compound; symmetry; system; method; remark; result
a-InGaZnO (In:Ga:Zn = 2:1:1); -; "O atom (bonded to 1 In, 1 Ga and 1 Zn; to 2 In, 1 Ga and 1 Zn without the defect; 2.71 Å from the defect) at interstitial H (charge -1; as a hydroxyl; nearest metals In at 2.7 Å, In at 2.8 Å, In at 2.9 Å, Ga at 2.9 Å and Ga at 2.9 Å)"; r²SCAN; "not checked against measurements; a learned potential made the glass; metals trap two of the electrons, and in HSE06 such forms are almost never as stable as charge +1; includes a lasting rearrangement of the glass; without the cell's charged background, about 0.2 eV higher per unit of positive charge; with the core hole its sign may differ"; "ΔEB(O 1s, initial state) with respect to the pristine-film O average -0.54 eV; O 1s binding energy shift in the initial-state approximation, relative to the same atom without the defect -0.58 eV"
isolated neutral Na–Bi diatomic system; -; zero of energy at infinitely separated atoms, lowest electronic state obtained; scalar-relativistic ωB97M-V; "not checked against measurements; lacks spin-orbit coupling, which matters here"; "E_int at R = 0.9 Å 191.4 eV; E_int at R = 1 Å 122.4 eV; E_int at R = 1.1 Å 79.06 eV; E_int at R = 1.2 Å 51.93 eV; E_int at R = 1.3 Å 34.79 eV; E_int at R = 1.4 Å 23.75 eV"
splitting of surface-bound C2H6 into 2 surface-bound CH3 fragments on silicon-terminated CoSi2(111); -; -; optB88-vdW//rev-vdW-DF2; not checked against measurements; reaction energy E_rxn, non-interacting separate adsorbates -0.27 eV
a-Si3N4 slab terminated by NH2 (4.3 nm⁻²) and NH (4.3 nm⁻²); -; "H2O adsorbed on a full inhibitor layer of acetylacetone (enol) (bound by Hacac + NH2* → C5H7O2* + NH3; 3.4 per nm²), 1.16 nm² surface unit cell"; transition-state theory on r2SCAN+rVV10; "this method missed its lab check on layers' densities and losses; one patch of a glass that a learned potential made; the slab has a lower form"; "Arrhenius desorption activation energy of the intact molecule at 250 °C 0.30 eV; base-10 logarithm of the Arrhenius A factor for non-dissociative desorption in s⁻¹ at 250 °C 15.3; base-10 logarithm of the rate constant for desorption of the intact molecule in s⁻¹ at 150 °C 11.8; base-10 logarithm of the rate constant for desorption of the intact molecule in s⁻¹ at 250 °C 12.5; base-10 logarithm of the rate constant for desorption of the intact molecule in s⁻¹ at 350 °C 12.9"
SiH2CH2CHCH2 adsorbed on Si-terminated IrSi(011) (axes b < a < c); -; -; rev-vdW-DF2; -; "nearest surface Ir distance from adsorbate C 2.19 Å; nearest surface Si distance from adsorbate C 1.90 Å; nearest surface Ir distance from adsorbate Si 2.36 Å; nearest surface Ir distance from adsorbate H 1.73 Å; d(C–C) in the adsorbate 1.53 Å; length of the C–Si bond in the adsorbed state 1.90 Å"
gas-phase reaction GeH3(tBu) → GeH2 + isobutane; -; -; transition-state theory on CCSD(T)//PBE0-D3(BJ); not checked against measurements; "log10 of the high-pressure-limit unimolecular rate constant k∞ in s⁻¹ at 200 °C -12.2; log10 of the high-pressure-limit unimolecular rate constant k∞ in s⁻¹ at 300 °C -7.6; log10 of the high-pressure-limit unimolecular rate constant k∞ in s⁻¹ at 400 °C -4.4"
amorphous SiO2 with 4.1 OH per nm²; -; "reaction O-[C5H15N2Si]* + Hf(NMe2)4 → O-Hf(NMe2)3* + [C5H15N2Si]NMe2 (Hf(NMe2)4 = tetrakis(dimethylamido)hafnium) at a full inhibitor layer of tris(dimethylamino)(methyl)silane (bound by SiMe(NMe2)3 + H* → SiC5H15N2* + C2H7N; 1.4 per nm²), less one molecule per cell,, 1.45 nm² cell, gas at 10 Pa"; transition-state theory on HSE06-D3(BJ)//r2SCAN+rVV10; "not checked against measurements; one patch of a glass that a learned potential made; the slab has a lower form; with estimated vibrations"; base-10 logarithm of the unimolecular rate constant from the adsorbed state in s⁻¹ at 250 °C -9.1
product complex of the gas-phase ligand exchange Ni(CH2CHCH2)Cp + Si2H6 → NiHCp + CH2CHCH2SiH2SiH3; -; singlet state; ωB97M-V//ωB97X-D3(BJ); not checked against measurements; relative enthalpy at 298 K (vs. separated reactants) -47.8 kJ/mol
Ge in place of Al at the 180° domain wall on (10-10) in wurtzite AlN; -; the zigzag inversion boundary IDB*, charge +1, one defect per 93 Å² of wall, wall moving held flat; LDA on r2SCAN+rVV10 geometries; "not checked against measurements; uncorrected for its images' field, which can attract the wall"; "energy barrier for the DW to step through the point defect, easy direction of motion 3.181 eV; barrier to the wall stepping through the defect in the less favorable direction 3.310 eV; overall activation energy for the domain wall to cross the defect, easier direction 3.295 eV; overall activation energy for the domain wall to cross the defect, harder direction 3.310 eV"
porous organosilicate glass (SiCOH) with two methyl groups to three Si (modelled as Si27C18O45H54); -; one Cl2 molecule, at one cell's lowest site, centred 2.94 Å from the nearest atom of the undisturbed glass, closest contact Cl to O 2.80 Å; r2SCAN on r2SCAN+rVV10 geometries; "not checked against measurements; the glass is a bond-switching model; for the intact gas, which may also react with the glass"; solution energy E_sol (gas-phase reference, negative = bound) -0.21 eV
the aqueous oxidation of the Si-H bond of Si(NH2)3-H (a cluster model of hydrogen-rich nitride or polysilazane) by H2O2; -; 3 further explicit waters, etchant at 1 mol/L, an alternative to the lowest path found, multistep oxidation; ωB97M-V/SMD//B3LYP-D4; "this method missed its lab check; the vibrations don't confirm a saddle; probably too high, as this functional overestimates saddles with a long O-O bond"; overall free-energy barrier ΔG‡ (25 °C, largest climb from the reactants or any earlier minimum) 82.0 kJ/mol
Mo(110) (clean surface); -; "reaction Hf(NEtMe)4 → C12H31HfN4* + H* (by C-H scission; Hf(NEtMe)4 = tetrakis(ethylmethylamido)hafnium), at a gas pressure of 10 Pa, in a 1.12 nm² simulation cell"; transition-state theory on rev-vdW-DF2//r2SCAN+rVV10; "this method missed its lab check on sticking probabilities; crowded by its periodic images"; "Arrhenius activation energy at 250 °C, relative to the adsorbed state 0.32 eV; base-10 logarithm of the unimolecular rate constant from the adsorbed state in s⁻¹ at 250 °C 10.3; common logarithm of the rate coefficient for the reverse process (per second) at 250 °C 5.2; lg of the reactive collision probability at the surface at 250 °C 0.0"
a-InGaZnO (In:Ga:Zn = 2:1:2); -; O atom (bonded to 1 In, 1 Ga and 1 Zn at 1.79 to 2.12 Å), defect-free, melt-quenched sample 4; HSE06 on r2SCAN geometries; "such values missed their lab check; a learned potential made the glass"; oxygen-17 quadrupolar coupling C_Q 4.44 MHz
formation of MoO2(SiH2Br)Br from MoO2Br2 and SiH2 via gas-phase insertion; -; -; transition-state theory with Eckart tunneling on PBE0-D3(BJ)//ωB97X-D3(BJ); "the same calculation in ωB97M-V missed its lab check on rates; in ωB97M-V at 300 °C it's limited by collisions, so only an upper bound; overstated, as the saddle lies below the reactants; may be far slower at low pressure"; "log10 of the high-pressure-limit rate constant (cm³ molecule⁻¹ s⁻¹) at 100 °C -9.4; log10 of the high-pressure-limit rate constant (cm³ molecule⁻¹ s⁻¹) at 200 °C -9.3; log10 of the high-pressure-limit rate constant (cm³ molecule⁻¹ s⁻¹) at 300 °C -9.3; log10 of the high-pressure-limit rate constant (cm³ molecule⁻¹ s⁻¹) at 400 °C -9.2"
cleavage of free SeH(SiH3)⁺ into Se(SiH3) and H with the charge retained on the H fragment; -; -; ωB97M-V//ωB97X-D3(BJ); not checked against measurements; energy change on dissociation at 0 K 7.56 eV
hydrogen-terminated Si(110) surface; -; "reaction Ge2H6(g) + H* → GeH3* + GeH4(g) (exchange with a surface group; the molecule's Ge atom gives one of its own H atoms to the leaving group, and takes the surface's) at a surface Si atom, surface cell area 1.25 nm²"; transition-state theory on ωB97M-V//r2SCAN+rVV10; "not checked against measurements; a lower path may exist"; log10 of the rate constant in s⁻¹ from the adsorbed state at 800 °C 5.7
InGaZnO4 in a low-density amorphous state at 4.75 g/cm³; -; "H atom (neighbours Ga at 1.61 Å (which has 3 O), In at 2.21 Å (5 O); nearest O at 2.68 and 2.79 Å) at interstitial H (charge -1; as H on metal; nearest metals Ga at 1.6 Å, In at 2.2 Å, Zn at 3.5 Å, Zn at 3.8 Å and In at 4.0 Å)"; r²SCAN; "such values missed their lab check, which had only other elements; a learned potential made the glass; usually not the lowest form at this charge"; "²H quadrupole coupling constant C_Q 0.059 MHz; asymmetry parameter η of the electric field gradient tensor 0.36"
bare Rh(111); -; B atom (bonded to 3 C, and to 3 Rh of the surface) of intact adsorbed BMe3, coverage 1.01 per nm²; r2SCAN ΔSCF on r2SCAN+rVV10 geometries; not checked against measurements; "core-level B 1s binding-energy shift (relative to B bonded to 3 C in gaseous BMe3, after adding the adsorbate-free surface's work function) -2.04 eV; initial-state part of the B 1s shift (relative to B bonded to 3 C in gaseous BMe3, after adding the adsorbate-free surface's work function) 1.64 eV; final-state (screening) part of the B 1s shift (relative to B bonded to 3 C in gaseous BMe3, after adding the adsorbate-free surface's work function) -3.68 eV"
Ti substituting for Si at the asymmetric 82° grain boundary (-1 3 -2)/(-1 0 1) in C54 TiSi2; -; lowest arrangement found, 9.93 antisite atoms per nm², with a the shortest axis and c the longest; r2SCAN + Landauer transport; "this method missed its lab check on pure metals' clean boundaries; a lower structure may exist; may depend on the cell's size"; "specific resistance (resistance × area) 3.36 fΩ m²; R̄ (incident from (-1 3 -2) grain) 67.8 %; R̄ (incident from (-1 0 1) grain) 68.6 %; area-normalised Landauer conductance, G/A 0.2028 ×10¹⁵ S/m²"
Al3Sc; Pm-3m; free-standing 1.89 nm thick (111) film, 8 atomic layers, with 3.5 O atoms/nm² adsorbed in an ordered layer on the top face, 300 K, current along [1-21]; r²SCAN; not checked against measurements; "width-normalised ballistic conductance for a chemical potential shift of -0.2 eV 9.54 G₀/nm; width-normalised ballistic conductance for a chemical potential shift of -0.1 eV 8.67 G₀/nm; width-normalised ballistic conductance for a chemical potential shift of +0.1 eV 7.94 G₀/nm; width-normalised ballistic conductance for a chemical potential shift of +0.2 eV 8.88 G₀/nm"
clean (110)-oriented RuAl surface; -; "surface Al atom (bonded to 6 Ru and 4 Al, and to I and Hf of the adsorbate; 0.1 Å below the adsorbate-free surface's top heavy atom; one of 2 alike) beside intact adsorbed HfI4, 1.00 nm⁻² coverage"; r2SCAN+rVV10; partly dissociated, with a bond stretched by over 18%; "d_min(Al–Ru) 2.48 Å; longest Al–Ru bond length 2.61 Å; minimum bond distance r_min(Al–Al) 2.83 Å; longest Al–Al bond 2.99 Å; surface–adsorbate Al–I bond length 2.84 Å; surface–adsorbate Al–Hf bond length 2.97 Å"
Zn-substituted GaAs (F-43m, 3.7% Zn occupancy on the Ga site, 8.1×10²⁰ cm⁻³); -; neutral dopants in a periodic supercell, undoped r2SCAN lattice parameters, without SOC; HSE06 on r2SCAN geometries; not checked against measurements; "height of the L valley above the bottom of the conduction band in the pure host 0.405 eV; doping-induced shift of the L valley relative to the conduction band edge 0.004 eV"
H-terminated Si0.5Ge0.5(100)-(2×1) (one H per dimer atom) after adsorption of 0.8 O atoms/nm²; -; surface unit cell of 1.23 nm²; RPBE//r2SCAN+rVV10; "a rebuilt layer, which a real surface needn't reach; one random arrangement of the alloy; r2SCAN+rVV10 missed its lab check on level shifts"; E_vac(modified) − E_vac(unmodified), each relative to the potential deep in the slab 0.04 eV
Pca2₁ HfO2 with La on 6.25% and Ta on 6.25% of the cation sites; -; (001) growth plane, -2% biaxial strain, disorder represented by a single quasi-random Hf28La2Ta2O64 supercell; LDA; not checked against measurements; "orientationally averaged static dielectric constant, clamped cell 21.7; clamped out-of-plane dielectric constant of the film (static) 22.5; average high-frequency dielectric constant ε∞ 5.25; εa at fixed strain (static, long axis) 19.1; clamped static relative permittivity along b 23.6; low-frequency dielectric constant along [001], the polar axis, at constant strain 22.5"